Computed values

When Pd segregated at the Σ5 (210)[001] symmetric tilt grain boundary in bcc Mo (substituting for Mo 1.5 Å from the boundary plane, one solute atom per 0.89 nm²) is calculated with r2SCAN (remark: this method missed its lab check), the ΔE_seg (bulk Mo substitutional reference, negative = exothermic segregation) is -1.00 eV.